Computed values

[HSE06 hybrid DFT] CaTaO2N [Pmc21], (100) surface, ending in O over Ta, from the bulk band edges: ionization potential = 6.00 eV
[HSE06 hybrid DFT] Cd2Ge2AsP3 [#5], (100) surface, outermost layer half a layer of AsP, subsurface CdGe, from the bulk band edges: ionization potential = 5.54 eV
[r2SCAN meta-GGA] NaTb(SO4)2·H2O [#152], (11-20) surface, outermost layer 2 O, subsurface 2 O and 2 O, from the bulk band edges (remark: 4f levels left out): ionization potential = 8.02 eV
[HSE06 hybrid DFT] yttrium cobalt fluoride Y2CoF8 [#12], (001) surface, outermost layer F, subsurface 2 F, from the bulk band edges: ionization potential = 7.55 eV
[HSE06 hybrid DFT] Na14Mn2O9 [P-3], (10-10) surface, ending in Na2O over Na2O and Na2O, from the bulk band edges: ionization potential = 2.90 eV
[r2SCAN+rVV10] Cs3SbS4·H2O [#14], (100) surface, outermost layer S, subsurface Cs, from the bulk band edges: ionization potential = 5.36 eV
[r2SCAN meta-GGA] barium iron sulfide Ba6Fe8S15 [#87], (101) surface, outermost layer half a layer of S, subsurface Fe, from the bulk band edges: ionization potential = 4.87 eV
[HSE06 hybrid DFT] LiMgAsO4 [Pnma], (010) surface, ending in half a plane of Li over O, from the bulk band edges: ionization potential = 8.24 eV
[r2SCAN+rVV10] Cs2Hg3I8·H2O [Cm], (010) surface, ending in HgI over I, from the bulk band edges: ionization potential = 6.47 eV
[r2SCAN meta-GGA] strontium tungsten oxide Sr5W3O14 [#9], (001) surface, outermost layer Sr, subsurface Sr and O, from the bulk band edges: ionization potential = 3.50 eV
[HSE06 hybrid DFT] strontium arsenide SrAs [#189], (11-20) surface, outermost layer Sr, subsurface 2 Sr and 6 As, from the bulk band edges: ionization potential = 1.98 eV
[HSE06 hybrid DFT] Ag2Ti2P2S11 [#62], (001) surface, outermost layer 3 S, subsurface 2 Ti, from the bulk band edges: ionization potential = 6.12 eV